Calculated properties

Within DFT-LDA, CuAl2-type NiTa2(101) (slab thickness = 3.8 Å) is found to have an average DOS within approximately ±0.2 eV of the Fermi level of 1.110 states/eV per atom.